| Crystal | Symmetry | System | Functional | Theoretical density [g cm⁻³] | Relative volume difference from the pristine crystal with the same number of sites (uncertain by 0.5 percentage points or more) [%] |
|---|---|---|---|---|---|
| cubic Al3Sc | Pm-3m | randomly located carbon interstitial defects (C_i), concentration of 2.9 per 100 host sites | GGA-PBEsol | 3.09 | 1.1 |